At the r2SCAN level, V₂RuIr [Cmcm, no. 63] shows a V 3d orbital occupancy per atom of 3.8, a vanadium 3d band centre (filled states only, Fermi level at zero) of -2.35 eV, a Ru 4d orbital occupancy per atom of 7.3, a ruthenium 4d band centre (filled states only, Fermi level at zero) of -2.85 eV, an Ir 5d orbital occupancy per atom of 7.9 and an iridium 5d band centre (filled states only, Fermi level at zero) of -3.67 eV.
At the r2SCAN level, La₆NiAu₂N [P2₁/c, no. 14] shows a La 5d orbital occupancy per atom of 2.1, a lanthanum 5d band centre (filled states only, Fermi level at zero) of -1.72 eV, a La 4f orbital occupancy per atom of 0.2, a lanthanum 4f band centre (filled states only, Fermi level at zero) of -1.81 eV, a Ni 3d orbital occupancy per atom of 8.9 and a nickel 3d band centre (filled states only, Fermi level at zero) of -2.19 eV.
According to r2SCAN, AgIn₈Ga₂ [Immm, no. 71] has an Ag 4d orbital occupancy per atom of 9.8, a silver 4d band centre (filled states only, Fermi level at zero) of -5.02 eV, an In 5s orbital occupancy per atom of 1.3, an indium 5s band centre (filled states only, Fermi level at zero) of -4.69 eV, an In 5p orbital occupancy per atom of 1.8 and an indium 5p band centre (filled states only, Fermi level at zero) of -3.69 eV.
According to r²SCAN+rVV10, CaLa₂Sb₂ [P4/mbm, no. 127] has a La 5d orbital occupancy per atom of 2.2, a lanthanum 5d band centre (filled states only, Fermi level at zero) of -2.06 eV, a La 4f orbital occupancy per atom of 0.2, a lanthanum 4f band centre (filled states only, Fermi level at zero) of -1.66 eV, a Sb 5s orbital occupancy per atom of 1.5 and an antimony 5s band centre (filled states only, Fermi level at zero) of -9.23 eV.